With r2SCAN meta-GGA, we obtain for a single nickel impurity atom in D0a AlCu3 an E_sol(Ni) of -0.40 eV, a dissolution energy of nickel at saturation of 0.30 eV, a Ni impurity relaxation volume Ω_rel of -1.7 Å³ and a solute–vacancy binding energy of nickel of -0.01 eV.